[r2SCAN shifted to the HSE06 gap] Ba3Ce2PuO9 in P-3m1: refractive index at long wavelengths = 2.02, electronic permittivity = 4.08, refractive index at 589 nm = 2.07, birefringence at long wavelengths = 0.002, birefringence at 589 nm = 0.002, Abbe number = 23
[r2SCAN+rVV10 shifted to the HSE06 gap] WOCl4 in I4: refractive index at long wavelengths = 2.22, electronic permittivity = 4.93, refractive index at 589 nm = 2.42, birefringence at long wavelengths = 0.284, birefringence at 589 nm = 0.436, Abbe number = 6.3
[r2SCAN+U+rVV10 shifted to the HSE06 gap] Ge2VI6 in C2/m: refractive index at long wavelengths = 2.57, electronic permittivity = 6.61, refractive index at 589 nm = 2.80, birefringence at long wavelengths = 0.126, birefringence at 589 nm = 0.188, onset of direct absorption at 1 per μm = 2.78 eV
[r2SCAN shifted to the HSE06 gap] Ba2YNbO6 in Pn-3: refractive index at long wavelengths = 2.05, electronic permittivity = 4.21, refractive index at 589 nm = 2.10, Abbe number = 31, onset of direct absorption at 1 per μm = 4.77 eV, theoretical onset above band gap = 0.26 eV
[r2SCAN shifted to the HSE06 gap] NaCaAlSi2O7 in Cmm2: refractive index at long wavelengths = 1.60, electronic permittivity = 2.55, refractive index at 589 nm = 1.61, birefringence at long wavelengths = 0.020, birefringence at 589 nm = 0.020, Abbe number = 71 [experimental value: NaCaAlSi2O7 (sodium melilite, P-421m): refractive index 1.575 (at 589 nm, along c)]
[r2SCAN+rVV10 shifted to the HSE06 gap] RbTeS3 in P-1: refractive index at long wavelengths = 2.51, electronic permittivity = 6.32, refractive index at 589 nm = 2.81, birefringence at long wavelengths = 0.559, birefringence at 589 nm = 0.850, onset of direct absorption at 1 per μm = 2.50 eV
[r2SCAN+rVV10 shifted to the HSE06 gap] K2NaInAs2 in Ibam: refractive index at long wavelengths = 2.69, electronic permittivity = 7.23, refractive index at 589 nm = 3.20, birefringence at long wavelengths = 0.155, birefringence at 589 nm = 0.221, onset of direct absorption at 1 per μm = 1.55 eV
[r2SCAN+U shifted to the HSE06 gap] La2MnGaO6 in P21/c: refractive index at long wavelengths = 2.14, electronic permittivity = 4.58, refractive index at 589 nm = 2.21, birefringence at long wavelengths = 0.124, birefringence at 589 nm = 0.130, onset of direct absorption at 1 per μm = 2.96 eV
[r2SCAN shifted to the HSE06 gap] AuSbO4 in C2/c: refractive index at long wavelengths = 2.03, electronic permittivity = 4.11, refractive index at 589 nm = 2.10, birefringence at long wavelengths = 0.168, birefringence at 589 nm = 0.186, Abbe number = 17
[r2SCAN shifted to the HSE06 gap] HgRuF6 in P-1: refractive index at long wavelengths = 1.82, electronic permittivity = 3.32, refractive index at 589 nm = 2.23, birefringence at long wavelengths = 0.152, birefringence at 589 nm = 0.774, onset of direct absorption at 1 per μm = 2.10 eV
[r2SCAN shifted to the HSE06 gap] Li6Nd(BO3)3 in P21/c: refractive index at long wavelengths = 1.62, electronic permittivity = 2.63, refractive index at 589 nm = 1.64, birefringence at long wavelengths = 0.058, birefringence at 589 nm = 0.060, Abbe number = 63
[r2SCAN shifted to the HSE06 gap] CeY2UO8 in Pmmm: refractive index at long wavelengths = 2.32, electronic permittivity = 5.36, refractive index at 589 nm = 2.43, birefringence at long wavelengths = 0.079, birefringence at 589 nm = 0.110, Abbe number = 14
[r2SCAN shifted to the HSE06 gap + spin-orbit coupling] YBiGeO5 in Pbca: refractive index at long wavelengths = 2.02, electronic permittivity = 4.09, refractive index at 589 nm = 2.07, birefringence at long wavelengths = 0.018, birefringence at 589 nm = 0.021, Abbe number = 28
[r2SCAN shifted to the HSE06 gap] RaPbF6 in R-3: refractive index at long wavelengths = 1.60, electronic permittivity = 2.56, refractive index at 589 nm = 1.62, birefringence at long wavelengths = 0.041, birefringence at 589 nm = 0.043, Abbe number = 51
[r2SCAN+rVV10 shifted to the HSE06 gap] C8H16CuIN4S2 in C2/c: refractive index at long wavelengths = 1.80, electronic permittivity = 3.24, refractive index at 589 nm = 1.84, birefringence at long wavelengths = 0.246, birefringence at 589 nm = 0.278, Abbe number = 27
[r2SCAN shifted to the HSE06 gap] tetragonal Nd2MoO6 in I41/acd: refractive index at long wavelengths = 2.10, electronic permittivity = 4.41, refractive index at 589 nm = 2.16, birefringence at long wavelengths = 0.065, birefringence at 589 nm = 0.075, Abbe number = 27
[r2SCAN+rVV10 shifted to the HSE06 gap] La3NSe3 in P21/c: refractive index at long wavelengths = 2.61, electronic permittivity = 6.83, refractive index at 589 nm = 2.84, birefringence at long wavelengths = 0.053, birefringence at 589 nm = 0.066, onset of direct absorption at 1 per μm = 2.49 eV
[r2SCAN+rVV10 shifted to the HSE06 gap] Y2GeBr2 in P-3m1: refractive index at long wavelengths = 3.26, electronic permittivity = 10.6, refractive index at 589 nm = 2.48, birefringence at long wavelengths = 0.860, birefringence at 589 nm = 0.813, onset of direct absorption at 1 per μm = 0.97 eV
[r2SCAN shifted to the HSE06 gap] BaPtP2O7 in Pnma: refractive index at long wavelengths = 1.79, electronic permittivity = 3.21, refractive index at 589 nm = 1.83, birefringence at long wavelengths = 0.090, birefringence at 589 nm = 0.122, onset of direct absorption at 1 per μm = 4.56 eV
[r2SCAN shifted to the HSE06 gap] LiCoS2 in P-3m1: refractive index at long wavelengths = 3.05, electronic permittivity = 9.33, refractive index at 589 nm = 3.61, birefringence at long wavelengths = 0.433, birefringence at 589 nm = 0.572, onset of direct absorption at 1 per μm = 2.52 eV
[r2SCAN+U shifted to the HSE06 gap] MnHfF6 in R-3: refractive index at long wavelengths = 1.45, electronic permittivity = 2.10, refractive index at 589 nm = 1.46, birefringence at long wavelengths = 0.002, birefringence at 589 nm = 0.002, Abbe number = 74
[r2SCAN+rVV10 shifted to the HSE06 gap] K(NH3)OH in C2/m: refractive index at long wavelengths = 1.51, electronic permittivity = 2.28, refractive index at 589 nm = 1.52, birefringence at long wavelengths = 0.012, birefringence at 589 nm = 0.012, Abbe number = 55
[r2SCAN+rVV10 shifted to the HSE06 gap] KNbOBr2Cl2 in C2: refractive index at long wavelengths = 2.02, electronic permittivity = 4.09, refractive index at 589 nm = 2.15, birefringence at long wavelengths = 0.230, birefringence at 589 nm = 0.346, Abbe number = 9.1
[r2SCAN+rVV10 shifted to the HSE06 gap] C8H18O12U in P-1: refractive index at long wavelengths = 1.59, electronic permittivity = 2.52, refractive index at 589 nm = 1.60, birefringence at long wavelengths = 0.078, birefringence at 589 nm = 0.081, Abbe number = 54